First-principles data

r2SCAN+rVV10 run on bare Ge(100), with buckled dimers (p(2×2)), Cl atom (bonded to Ge of the surface) of the adsorbed product of the step TiCl4 → TiCl3* + Cl*, coverage 0.78 per nm² (remark: the product may have lower forms) finished: Cl–Ge bond length to the surface = 2.19 Å, vertical offset Δz from the highest non-H atom of the pre-adsorption surface = 1.5 Å
harmonic transition-state theory on rev-vdW-DF2 run on reaction Ru(PhEt)(chd)* → Ru(PhEt)* + chd* on Ru(10-11), PhEt: ethylbenzene, chd: 1,3-cyclohexadiene (remark: this method missed its lab check on barriers; only an estimate, as no saddle converged) finished: log10 of the reverse rate constant in s⁻¹ at 300 °C, per site at unit coverages = -32.9, log10 of the reactive sticking coefficient at 300 °C = -6.4
r2SCAN+rVV10 run on adsorbed NbCl5 on a bare monoclinic HfO2 (-111) surface, coverage 0.76 per nm², reacted: split into NbCl4 (on Hf and O) and Cl (on Hf), 1 Nb-Cl bond opened (remark: not checked against measurements; other products may be lower) finished: reaction energy for chemisorption from the gas, with reaction at the surface (negative = exothermic) = -3.68 eV
ωB97M-V/SMD//B3LYP-D4 run on intermediate in the aqueous cleavage of the Si-O bond of Si(CH2Cl)(CH3)2-OSiH3 (a cluster model of a silylated oxide or low-k film) by HF2⁻, 3 further explicit waters, etchant at 1 mol/L, associative path; at this point: adduct finished: Wiberg bond index of the Si–O bond to the leaving group = 0.53, IAO atomic charge at the Si centre = 1.54 e, charge of the departing O atom in the intrinsic atomic orbital basis = -1.01 e, Si-F Wiberg bond order (new bond) = 0.28
LC-ωPBE-D3(BJ)/SMD//B3LYP-D4 run on the aqueous cleavage of the Si-N bond of Si(SiH3)2(NH2)-NHSiH3 (a cluster model of silicon-rich nitride) by HF with H3O⁺, 3 further explicit waters, etchant at 1 mol/L, its parts already together, associative path (remark: this method missed its lab check; no saddle was found, so a constrained structure stands in for it) finished: free energy at 25 °C of the third activated complex (cleavage of the Si-N bond) with the separated reactants taken as zero = -30.9 kJ/mol
RPBE on rescaled PBEsol geometries run on copper (Cu) (Fm-3m), kink in a step parallel to the [011] direction on the (100) facet, calculated on vicinal (29 -5 3) with 9.1 Å wide terraces and a kink–kink distance of 10.1 Å, no reconstruction (remark: the same calculation in r2SCAN+rVV10 missed its lab check; not converged with the slab's thickness or the k-mesh) finished: average distance between independent, thermally generated kinks as estimated at 25 °C = 9.2 nm, average distance between independent, thermally generated kinks as estimated at 200 °C = 2.1 nm
TASK on r2SCAN+rVV10 geometries run on ferroelectric Pca2_1 Hf0.5Zr0.5O2(001) film sandwiched between O-terminated RuO2(100) electrodes under short-circuit conditions, 8 cation planes thick, ordered alloy, rutile RuO2 strained to fit the film, abrupt single-domain model, polarization counted from cubic fluorite, with 1 O removed for each outermost cation at its top interface, at the top electrode (remark: the same calculation in r2SCAN+rVV10 missed its lab check; an electrode reconstructed; sensitive to spin; includes any change in the interface's bonding) finished: electron barrier with polarization pointing away from the electrode minus that with it pointing toward the electrode = -0.18 eV
r²SCAN run on amorphous In-Ga-Zn oxide (In:Ga:Zn = 5:1:3), O atom (bonded to 3 In and 1 Zn at 2.00 to 2.25 Å), defect-free, quenched sample 5 (remark: such values missed their lab check; a learned potential made the glass) finished: ¹⁷O quadrupolar coupling constant C_Q = 4.81 MHz, asymmetry parameter η of the electric field gradient tensor = 0.50
r2SCAN-D4/SMD//B3LYP-D4 run on aqueous oxidation of the Si-H bond of Si-H on the dimer of a nine-atom cage cut from Si(100) and capped with H (a cluster model of silicon) by H2O2 with HCl, 3 extra waters included explicitly, relative to the preassociated etchant at 1 M, single-step oxidation path (remark: this method missed its lab check; the change with temperature is unreliable) finished: log10 k (Eyring, per bond, k in s⁻¹, 80 °C, 1 M preassociated etchant) = -0.3
PBEsol on r2SCAN geometries run on non-crystalline SiO2 with OH, in reconstructed form, recoil ejection of Si(OH) from the surface, surface-normal impulse toward the vacuum on all of Si(OH), linked to the slab by 3 Si–O bonds, its Si located 1.69 Å below the uppermost atom, 1.45 nm² cell at 0 K (remark: not checked against measurements; a learned potential made the glass) finished: energy cost of removing a neutral Si(OH) group with both fragment and surface held rigid = 15.79 eV
PBE0-D3(BJ) on r2SCAN+rVV10 geometries run on Y2O3 with an amorphous structure, one N2 molecule, guest in the most stable position of one cell, its centre 2.06 Å from the nearest atom of the empty glass, nearest guest–host pair N–O at 2.49 Å (remark: not checked against measurements; a learned potential made the glass; bonds of the glass change) finished: dissolution energy (referenced to the free gas, negative if favorable) = 1.03 eV
rev-vdW-DF2 run on atomic N adsorbed on Mo(110) precovered with 1.1 PhMe per nm², 1.75 nm² cell finished: q_ads (Bader) = -1.23 e, adsorption-induced work function shift Δφ = 0.04 eV, highest adsorbate normal-mode frequency (harmonic approximation) = 551 1/cm